- BaTiCuAs2 [I-4m2]: r2SCAN with spin–orbit coupling magnetic anisotropy constant -0.14 MJ/m³, magnetic anisotropy energy -0.10 meV per magnetic atom
- zinc-blende ZnS [F-43m], Eu on Zn's site, in the growth that favours it most: r2SCAN with HSE06 band edges formation energy with Fermi level at valence band top (charge 0) 1.80 eV
- Sr2NiRuO6 [I4/m]: r²SCAN Curie Weiss temperature 186 K
- Ni3Pt13 [Amm2]: r2SCAN with spin–orbit coupling magnetic anisotropy constant 0.48 MJ/m³, magnetic anisotropy energy 0.23 meV per magnetic atom, magnetic anisotropy field 3.5 T, magnetic hardness parameter 2.29, bound on the energy product 23 kJ/m³
- Al4Pu4O11 [Pm]: r2SCAN shifted to the HSE06 gap direct absorption at 589 nm 21 per μm
- WMo3Se8 [P-6m2]: r2SCAN with spin–orbit coupling (remark: The undoped crystal's own electrons and holes change the coefficient by 10 μV/K or more up to 10¹⁸ per cm³ at 900 K, and the second set's often at heavier doping and lower temperature too. Those values hang on the gap, and on giving electrons and holes the same relaxation time. r2SCAN usually makes a gap too narrow) undoped conductivity over relaxation time (a, 600 K) 0.00096 ×10¹⁸ per Ω m s, undoped conductivity over relaxation time (c, 600 K) 0.00025 ×10¹⁸ per Ω m s
- swedenborgite (NaBe4SbO7), at 600 K: r²SCAN four phonon percent of heat carrying phonons scattering 32
- La4IrPS2 [P2/m], 193Ir Mössbauer resonance: r2SCAN+rVV10 quadrupole splitting (Ir) 4.56 mm/s, field gradient Vzz (Ir) 29.3 ×10²¹ V/m², field gradient's asymmetry (Ir) 0.20
- ZrNb2Mn3 [P4/mmm]: r2SCAN with spin–orbit coupling orbital moments (spins along c, Zr) -0.029 μB, orbital moments (spins along a, Zr) -0.022 μB
- HfNiIr [Cmcm], 193Ir Mössbauer spectrum: r²SCAN quadrupole splitting (Ir) -3.05 mm/s, field gradient Vzz (Ir) -19.4 ×10²¹ V/m², field gradient's asymmetry (Ir) 0.33
- V3Ru3Si2 [R3m]: r2SCAN with spin–orbit coupling magnetic anisotropy constant 0.11 MJ/m³, magnetic anisotropy energy 0.070 meV per magnetic atom
- BiPoBr [P3m1]: r2SCAN+rVV10 states at Fermi level with spin-orbit coupling 0.015 per eV per atom